DFT results

Task: estimate the PET-OMAD-S (machine-learned potential) result for SrAl2 (No. 191) (lattice parameters set to SrGa2 values).
Answer: c44 30.53 GPa, Poisson's ratio ν_H in the Hill approximation 0.253, longitudinal wave speed c_L in a polycrystal 5.571 km/s, v_t (polycrystal) 3.203 km/s and Debye temperature from elastic constants 362.1 K

Task: estimate the BEEF-vdW result for SrHg2Ga2 (No. 129) (ε_biax = +2% in the (110) plane) (remark: doubtful).
Answer: electronic DOS in a window of about ±0.2 eV centered on the Fermi energy 0.366 states/eV per atom

Task: estimate the HSE06 result for MgHf2Pt4Zn (No. 166).
Answer: E_form -1.05 eV atom⁻¹

Q: What does HSE06 give for La3Ag3Bi4 (No. 220)?
A: The computed band gap is 0.77 eV.

Task: estimate the WC result for NbRu2Ni (No. 123).
Answer: electronic DOS in a window of about ±0.2 eV centered on the Fermi energy 0.849 states/eV per atom and mean Fermi velocity ⟨v_F⟩ 4.208 10⁵ m/s

Task: estimate the MACE-MPA-0 (machine-learned potential) result for Hf4CN (I-4m2).
Answer: c44 94.22 GPa, Poisson's ratio ν_H in the Hill approximation 0.274, longitudinal wave speed c_L in a polycrystal 4.754 km/s, v_t (polycrystal) 2.653 km/s and Debye temperature from elastic constants 349.8 K

Q: What does HSE06 give for MgRuIn (No. 38) (biaxially strained by -3.6% in the (001) plane, cell otherwise fixed)?
A: The computed band gap is 0.00 eV.

Q: What does PBEsol give for HfCu2Zn (No. 123)?
A: The computed band gap is 0.00 eV.